Calculated properties

zinc blende BePo
functional: r²SCAN shifted to the HSE06 gap
n∞: 2.86
electronic part of the relative permittivity (εel): 8.19
589 nm refractive index: 3.14
absorption threshold for vertical transitions at α = 1 μm⁻¹: 2.50 eV
calculated optical absorption onset relative to Eg: 0.26 eV
absorption threshold for vertical transitions at α = 10 μm⁻¹: 3.28 eV

FeSc2S4 [Fd-3m]
functional: r²SCAN shifted to the HSE06 gap
n∞: 2.44
electronic part of the relative permittivity (εel): 5.97
589 nm refractive index: 2.60
absorption threshold for vertical transitions at α = 1 μm⁻¹: 2.47 eV
calculated optical absorption onset relative to Eg: 0.64 eV
absorption threshold for vertical transitions at α = 10 μm⁻¹: 3.31 eV

Tl3Tb2BiSe6 [C2/m]
functional: r²SCAN+rVV10 shifted to the HSE06 gap
n∞: 3.07
electronic part of the relative permittivity (εel): 9.40
589 nm refractive index: 3.65
optical anisotropy Δn in the long-wavelength limit: 0.080
589 nm birefringence: 0.181
absorption threshold for vertical transitions at α = 1 μm⁻¹: 2.15 eV

BaCuAs [P213]
functional: r²SCAN+rVV10 shifted to the HSE06 gap
n∞: 3.50
electronic part of the relative permittivity (εel): 12.2
589 nm refractive index: 4.04
absorption threshold for vertical transitions at α = 1 μm⁻¹: 1.70 eV
calculated optical absorption onset relative to Eg: 0.30 eV
absorption threshold for vertical transitions at α = 10 μm⁻¹: 1.72 eV